Calculated properties

- InGaZnO4 (amorphous, low density, 5.53 g/cm³), O atom (bonded to 1 Ga and 2 Zn; 3.63 Å from the defect) at interstitial H (charge +1; as a hydroxyl; nearest metals In at 2.5 Å, Zn at 2.6 Å, Zn at 2.8 Å, Ga at 2.9 Å and Zn at 3.2 Å): LAK on r2SCAN geometries (remark: such values missed their lab check; a learned potential made the glass) quadrupole coupling C_Q of ¹⁷O 4.94 MHz